tetragonal SrCa2LaNi in P4/mmm, (100) biaxial strain, ε∥ = -2.25%, ε⊥ = 0 by HSE06 => near-Fermi-level density of states (DOS, window half-width ≈ 0.2 eV) 0.532 states/eV per atom, strain energy per atom 9.100 meV per atom, direction-averaged in-plane stress σip (positive for tension) -1.834 GPa
HfTaNb in Imma by HISS+SOC => volume 20 Å³/atom
hexagonal HfTiP in P-62m by GGA-PBEsol => near-Fermi-level density of states (DOS, window half-width ≈ 0.2 eV) 0.892 states/eV per atom, Voigt–Reuss–Hill shear modulus 103.6 GPa, Hill Young's modulus EH 259.3 GPa, elastic modulus C11 297.9 GPa, elastic modulus C12 107.5 GPa, elastic modulus C13 118.1 GPa
WHfSi2 in Imm2 by r2SCAN+D3(BJ)-ATM+SOC => E_f -0.2 eV per atom
SrCu2O2 in I41/amd, -1.6% uniaxial strain along [110] by r2SCAN+D4 => min. optical phonon freq. at Γ (imag. as negative) 54.36 cm⁻¹, mean long-wavelength refractive index 2.371
In3GaP3As in Pm, -2.25% biaxial strain in the (001) plane by HSE06 => computed minimum direct energy gap 1.235 eV, strain energy per atom 11.30 meV per atom, direction-averaged in-plane stress σip (positive for tension) -3.272 GPa
tetragonal Li2ZnGeTe4 in I-4 by HSE06 => volume 30 Å³/atom
orthorhombic Hf3GaN2 in Immm by PET-OMAD-S (machine-learned potential) => volume 14 Å³/atom
orthorhombic W4SiGe7 in Imm2 by BLYP (remark: doubtful: it includes the strain energy of another functional's geometry) => E_f 0.4 eV per atom
orthorhombic In3Al2P4Sb in Imm2 by r2SCAN+D3(BJ) => volume 25 Å³/atom
Li2ZnBr3Cl in Cm by r²SCAN => ε(0) 5
Ga3AlPSb3 in Pmm2 by GGA-PBEsol => E_f -0.2 eV per atom
tetragonal Pt2Ge in I4/mmm by GGA-PBEsol => bulk modulus 204 GPa
orthorhombic MgVO3 in Cmcm by PET-OMat-S+D3(BJ) (machine-learned potential) => min. optical phonon freq. at Γ (imag. as negative) 80.54 cm⁻¹
tetragonal InAl2BN4 in P-42m, +1% (001) biaxial strain by PBEsol+D3(BJ) => computed minimum direct energy gap 2.038 eV
tetragonal MgAg2TiSe4 in I-4 by PBEsol+DMFT => largest persistent d-electron local moment in the paramagnet 0.045 μB, largest instantaneous d-electron local moment 1.493 μB
triclinic V5Pt in P-1 by GAM => near-Fermi-level density of states (DOS, window half-width ≈ 0.4 eV) 0.929 states/eV per atom
cubic TiNb in Fd-3m by GGA-PBEsol => volume 17 Å³/atom
trigonal CdBeSSe in P3m1 by r2SCAN+rVV10 => conduction-band effective mass 0.24 m_0
monoclinic HgSbO2I in P2_1/m by HSE06 (remark: doubtful: it relaxed to a cell whose proportions differ from the given one's by over 8%) => computed VBM–CBM gap 2.7 eV
triclinic ZnIn3SbTe4 in P1 by HSE06 => E_f -0.4 eV per atom
tetragonal ZnSc2Hf in P4/mmm, in the MgSc2Hf lattice by r²SCAN => resistivity ρ at 300 K 82 uOhm cm
orthorhombic ZnCdAt4 in P222_1 by GGA-PBEsol => volume 41 Å³/atom
monoclinic BaRa3Pd2O6 in C2 by GGA-PBEsol => volume 18 Å³/atom
MgAgAs-type ScAuSn, uniaxial [001] strain of -3%, laterally clamped by r²SCAN => average nearest-neighbor distance 2.774 Å, shortest bond length from Au to its first coordination sphere 2.774 Å, largest Au–ligand distance in the first coordination shell 2.774 Å
trigonal NiCu3Ga2 in P-3m1 by PET-OMat-S (machine-learned potential) => Voigt–Reuss–Hill shear modulus 27.96 GPa, Hill Young's modulus EH 77.67 GPa, elastic modulus C11 159.0 GPa, elastic modulus C12 114.8 GPa, elastic modulus C13 80.51 GPa, elastic modulus C33 180.3 GPa
InGaSeTe in P3m1 by r2SCAN+D3(BJ) => volume 30 Å³/atom
BaMgW2O8 in I-4m2 by LDA (remark: doubtful: it includes the strain energy of another functional's geometry) => E_f -2.6 eV per atom
orthorhombic BaMg2O3 in Immm by GGA-PBEsol => volume 13 Å³/atom
cubic MnZrF6 in Fm-3m, in the MnTiF6 lattice by PET-OMat-S (machine-learned potential) (remark: without LO-TO splitting) => ω_max(Γ) 725 cm⁻¹
tetragonal FeCuN in P4/nmm, at a pressure of 12 GPa by r²SCAN => volume 10 Å³/atom
tetragonal NbRh2Al3 in P4/mmm, +1% (001) biaxial strain by PET-OMat-S (machine-learned potential) (remark: without LO-TO splitting) => ω_max(Γ) 368 cm⁻¹